Simulation summary

crystal  space group  method  remark  ΔH_mix relative to Ba3Lu4O9 (R3) and Sr3Lu4O9 (R3) [meV/atom]
Ba2SrLu4O9  No. 146  HSEsol  doubtful: it includes the strain energy of another functional's geometry  -10.91